(101) surface of α-cristobalite SiO2 with 4.9 Q³ silanols/nm², band of the Si-O stretch of OH bonded to Al and Si (one mode per cell) at the reacting site before the step Al-O-H* + Hf(NMe2)4 → Al-O-Hf(NMe2)3* + HNMe2 (earlier: AlMe3 monomer binds at O-H and loses Me as CH4, then H2O replaces the grafted group's Me with OH, releasing CH4 (twice)), 1.6 nm² cell; r2SCAN+rVV10 (remark: such values missed their lab check in r2SCAN+rVV10; less sure, as it couples to atoms that were held); harmonic frequency 824 cm^-1; harmonic wavenumber ν̃ of the deuterated analogue (D instead of H) 790 cm^-1
ferroelectric orthorhombic hafnium dioxide, tantalum-on-hafnium substitution (Ta(Hf)), charge -1, spin 1, about C1 symmetry, nucleus: O with 3 Hf at 2.11 to 2.22 Å and 1 Ta at 2.19 Å, 2.19 Å from the atom with the most spin; r2SCAN on HSE06 geometries (remark: the electron may be partly the host's own; in a test radical the isotropic part was over 25% off the all-electron value); isotropic ¹⁷O HFCC -2.78 MHz; anisotropic ¹⁷O hyperfine coupling constant b (A∥ = a + 2b) 1.85 MHz
bcc Mo Σ3 (111)[1-10] symmetric tilt grain boundary containing Pt solute, substituting for Mo 1.9 Å from the boundary plane, one solute atom per 0.69 nm²; r2SCAN meta-GGA (remark: this method missed its lab check); solute segregation energy, referenced to a substitutional site in bulk Mo (negative values favour segregation) -0.70 eV
cubic boron monoarsenide (F-43m), Li interstitial at the (111) CTB, a rotation twin, charge +1, relative to its lowest site in the bulk on the polar fault's lower-energy side; r2SCAN (VASP) (remark: not checked against measurements; uncertain by about 0.005 eV from the potential step across the fault); E_site (0.2 Å from the fault midplane toward the anion face, neighbors: 3 B) 0.059 eV; site energy at 2.4 Å from the fault center toward the anion face, next to 4 As and 6 B 0.861 eV; site energy E_site for a position adjacent to 4 B and offset 2.4 Å from the middle of the fault toward the cation-polar face 0.015 eV; site energy E_site for a position adjacent to 4 As and 6 B, offset 3.1 Å from the middle of the fault toward the cation-polar face 0.883 eV; E_site (3.1 Å from the fault midplane toward the anion face, neighbors: 4 B) -0.001 eV; site energy E_site for a position adjacent to 4 B and offset 5.2 Å from the middle of the fault toward the cation-polar face 0.028 eV